* a shorted capacitor of polar (Pca21) Hf0.5Zr0.5O2 (001) between Ta-ended TaN(111) electrodes, 8 cation planes thick, ordered alloy, rock-salt TaN strained to fit the film, abrupt single-domain model, polarization counted from cubic fluorite, with 1 O added for each outermost cation at its top interface, polarized toward the top interface, at the interface that the polarization points toward: r2SCAN+rVV10 (remark: not checked against measurements; an electrode reconstructed; the film reconstructed here) interfacial O–Ta contact density (O in the film, Ta in the electrode) 29.0 per nm², closest O(film)···Ta(electrode) contact 1.96 Å, average contact length d_avg from oxygen in the film to tantalum in the electrode 2.19 Å, interfacial Zr–Ta contact density (Zr in the film, Ta in the electrode) 15.1 per nm², closest Zr(film)···Ta(electrode) contact 2.94 Å, average contact length d_avg from zirconium in the film to tantalum in the electrode 3.55 Å
* FE Hf0.5Zr0.5O2 (orthorhombic, Pca21, (001) orientation) contacted on both sides by TaC(001) electrodes shorted together, 8 cation planes thick, ordered alloy, rock-salt TaC strained to fit the film, abrupt single-domain model, polarization counted from cubic fluorite, at the interface that the polarization points away from: r2SCAN+rVV10 (remark: not checked against measurements; the electrode is strained by up to 5.3%; the film reconstructed here) interfacial O–Ta contact density (O in the film, Ta in the electrode) 9.5 per nm², closest O(film)···Ta(electrode) contact 2.07 Å, average contact length d_avg from oxygen in the film to tantalum in the electrode 2.11 Å, interfacial Hf–C contact density (Hf in the film, C in the electrode) 3.8 per nm², closest Hf(film)···C(electrode) contact 2.29 Å, average contact length d_avg from hafnium in the film to carbon in the electrode 2.56 Å
* zero-bias junction of w-ZnO(0001) with Ta-terminated TaC(111) on both sides, 8 cation planes thick, rock-salt TaC strained to fit the film, single domain, at the interface that the polarization points away from: r2SCAN+rVV10 (remark: not checked against measurements; an interface reacted) interfacial O–Ta contact density (O in the film, Ta in the electrode) 11.1 per nm², closest O(film)···Ta(electrode) contact 2.06 Å, average contact length d_avg from oxygen in the film to tantalum in the electrode 2.06 Å, interfacial Zn–Ta contact density (Zn in the film, Ta in the electrode) 33.3 per nm², closest Zn(film)···Ta(electrode) contact 3.29 Å, average contact length d_avg from zinc in the film to tantalum in the electrode 3.29 Å